First-principles data

Mo3AsP2 (P-62c); PBEsol; longitudinal sound velocity vl (polycrystalline): 7.061 km s⁻¹; vt (polycrystal): 4.038 km s⁻¹; θD from elastic constants: 545.3 K
BaSrSb2O4Cl2 (Amm2); PBEsol; longitudinal sound velocity vl (polycrystalline): 4.051 km s⁻¹; vt (polycrystal): 2.234 km s⁻¹; θD from elastic constants: 275.8 K
CaYIr2Rh2 (Imm2); PBEsol; longitudinal sound velocity vl (polycrystalline): 4.912 km s⁻¹; vt (polycrystal): 2.517 km s⁻¹; θD from elastic constants: 324.4 K
TiTaW4 (Cmmm); PBEsol; longitudinal sound velocity vl (polycrystalline): 4.865 km s⁻¹; vt (polycrystal): 2.500 km s⁻¹; θD from elastic constants: 331.4 K
SnSiGe4N8 (Pm); HSE06; longitudinal sound velocity vl (polycrystalline): 7.237 km s⁻¹; vt (polycrystal): 3.895 km s⁻¹; θD from elastic constants: 556.6 K
AuAg3In2 (Pm); PBEsol; longitudinal sound velocity vl (polycrystalline): 3.418 km s⁻¹; vt (polycrystal): 1.521 km s⁻¹; θD from elastic constants: 193.3 K
YAgSSe (Cmm2); PBEsol; longitudinal sound velocity vl (polycrystalline): 4.254 km s⁻¹; vt (polycrystal): 2.290 km s⁻¹; θD from elastic constants: 271.0 K
molybdenum (Mo) (Pm-3n); PET-OMAD-S (machine-learned potential); longitudinal sound velocity vl (polycrystalline): 6.069 km s⁻¹; vt (polycrystal): 2.950 km s⁻¹; θD from elastic constants: 395.4 K; vs experiment: Mo (Im-3m): transverse speed of sound 3.348 km/s (sample density 10.09 g/cm3), Debye temperature 380 K (approximate value); Mo (bcc, Im-3m): longitudinal speed of sound 6.25 km/s
Mo6B2Ge (P312); HSE06; longitudinal sound velocity vl (polycrystalline): 6.024 km s⁻¹; vt (polycrystal): 3.068 km s⁻¹; θD from elastic constants: 416.9 K
Sr2Ca4Te3Se3 (C2/m); PBEsol; longitudinal sound velocity vl (polycrystalline): 4.232 km s⁻¹; vt (polycrystal): 2.481 km s⁻¹; θD from elastic constants: 264.2 K
ordered ScSe0.5S0.5 (R-3m); PBEsol; longitudinal sound velocity vl (polycrystalline): 6.031 km s⁻¹; vt (polycrystal): 3.328 km s⁻¹; θD from elastic constants: 418.6 K
rhodium (Rh) (R-3m); PBEsol; longitudinal sound velocity vl (polycrystalline): 6.170 km s⁻¹; vt (polycrystal): 3.318 km s⁻¹; θD from elastic constants: 462.9 K; vs experiment: Rh (Fm-3m): transverse speed of sound 3470 m/s, or 3.47 km/s; Rh (fcc, Fm-3m): longitudinal speed of sound 6190 m/s (293 K); Rh (phase not stated): Debye temperature 480 K (calorimetric, Debye fit near T/theta = 0.3)
RuGe (Pm-3m); PET-OMAD-S (machine-learned potential); longitudinal sound velocity vl (polycrystalline): 5.551 km s⁻¹; vt (polycrystal): 2.811 km s⁻¹; θD from elastic constants: 394.4 K
SiN2 (Pa-3); PET-OMAD-S (machine-learned potential); longitudinal sound velocity vl (polycrystalline): 13.66 km s⁻¹; vt (polycrystal): 8.940 km s⁻¹; θD from elastic constants: 1501 K
Sc6TaVO2 (Fm-3m); SevenNet-0 (machine-learned potential); longitudinal sound velocity vl (polycrystalline): 7.597 km s⁻¹; vt (polycrystal): 3.715 km s⁻¹; θD from elastic constants: 477.1 K
ordered Hf0.5Zr0.5Pd2 (F-43m); MACE-MPA-0 (machine-learned potential); longitudinal sound velocity vl (polycrystalline): 4.666 km s⁻¹; vt (polycrystal): 2.319 km s⁻¹; θD from elastic constants: 298.8 K